Calculated properties

bilayer of H-WSeTe (Se-W-Te from the bottom) in AbA CaC stacking, sites lettered from the bottom, anions in capitals by LDA (remark: not checked against measurements) → E − E(AbA BcB) 10.64 meV per unit cell, interlayer gap Δz between the interfacial atomic planes 3.248 Å, potential step (top vacuum minus bottom vacuum) 1292.8 mV, interlayer shear mode frequency in the rigid-layer approximation 14.4 1/cm, rigid-layer breathing mode frequency 24.0 1/cm